Computed values

[r2SCAN+rVV10] Cs3La2YSe6 (C2/m): 5p-projected electron count per Cs site in the occupied bands = 6.0, barycentre of the filled part of the Cs 5p band referenced to the valence band edge Ev = -7.96 eV, 5d-projected electron count per La site in the occupied bands = 1.7, 4f-projected electron count per La site in the occupied bands = 0.2, barycentre of the filled part of the La 4f band referenced to the valence band edge Ev = -0.63 eV, 4d-projected electron count per Y site in the occupied bands = 1.7
[r²SCAN] Ca2RhIn8 (P4/mmm): free-carrier plasma frequency = 4.86 eV, rms band velocity at the Fermi level = 7.58 ×10⁵ m/s, bulk resistivity × electron mean free path = 16.8 ×10⁻¹⁶ Ω m², plasma frequency along the direction where it is lowest = 3.98 eV, highest plasma frequency ωp in any direction = 5.25 eV, figure of merit ρλ along the optimal transport axis = 14.8 ×10⁻¹⁶ Ω m²